{"formula": "intermetallic Co6CuAg", "sg": "Pmm2", "case": "at a pressure of 2.5 GPa", "xc": "DFT-PBEsol", "density of states within about 0.2 eV of the Fermi level [states/eV per atom]": 0.989, "spin polarisation near the Fermi level [%]": -68.98, "largest spin moment on one atom [μB]": 1.765}